Phosphorus at the germanium position neighboring the hydrogen interstitial in α-quartz germanium(IV) oxide in P3<sub>1</sub>21 was studied in DFT (r2SCAN) (remark: the host may rearrange around P_Ge–H_i(0)), where its charge-state transition level (2+/0) referenced to the VBM equals 2.98 eV.
Within DFT (r2SCAN), BaVS<sub>3</sub> (barium vanadium trisulfide) in Cc is found to have a μ_0M_s of 0.098 T.
The 197Au Mössbauer resonance in CoAuF<sub>5</sub> in C2/c was studied in DFT (r2SCAN), where its QS(Au) equals -1.96 mm/s, its V<sub>zz</sub>(Au) equals -18.3 ×10²¹ V/m² and its EFG asymmetry parameter η at the Au site equals 0.23.
Within DFT (r2SCAN), Zr<sub>3</sub>CN<sub>2</sub> in Immm is found to have a N rms displacement from equilibrium along a, ⟨u_a²⟩^(1/2), at 298 K of 0.062 Å, a √⟨u_b²⟩ of N at 298 K of 0.061 Å and a √⟨u_c²⟩ of N at 298 K of 0.062 Å.
Within r2SCAN+SOC, CrCoZn2 in P4mm is found to have a MAE per unit volume of 0.020 MJ/m³ and an E<sub>MAE</sub> of 0.0031 meV per magnetic atom.
The 193Ir Mössbauer spectrum of La5Ir2Ag in I4/mcm was studied in DFT (r2SCAN), where its QS(Ir) equals 1.16 mm/s, its V<sub>zz</sub>(Ir) equals 6.52 ×10²¹ V/m² and its EFG asymmetry parameter η at the Ir site equals 0.98.
Within DFT (r2SCAN), the 197Au Mössbauer resonance in ZrTi<sub>2</sub>AuC in P4/mmm is found to have a QS(Au) of 0.37 mm/s, a V<sub>zz</sub>(Au) of 3.47 ×10²¹ V/m² and an EFG asymmetry parameter η at the Au site of 0.00.
LuPt<sub>2</sub>Si in Pnma was studied in DFT (r2SCAN), where its EFG asymmetry parameter η at the Si site equals 0.14.
The rubidium self-interstitial in RbMoO<sub>3</sub>(IO<sub>3</sub>) (rubidium molybdenyl iodate) in Pna2<sub>1</sub> (in equilibrium with the phases into which the crystal would decompose) was studied in r2SCAN with HSE06 band edges (remark: further charges may be stable), where its formation energy for E<sub>F</sub> in the middle of the band gap equals 1.67 eV.
Within r2SCAN+SOC, GdOI in P4/nmm is found to have a MAE per unit volume of -0.16 MJ/m³ and an E<sub>MAE</sub> of -0.072 meV per magnetic atom.
MgCm<sub>2</sub>IrO<sub>6</sub> in P2<sub>1</sub>/c was studied in DFT (r2SCAN), where its V<sub>zz</sub>(Ir) equals -24.7 ×10²¹ V/m² and its EFG asymmetry parameter η at the Ir site equals 0.28.
Within r2SCAN+rVV10, SbP5 in Cm is found to have a per-axis rms displacement of Sb atoms from equilibrium at 298 K of 0.137 Å and a per-axis rms displacement of P atoms from equilibrium at 298 K of 0.123 Å.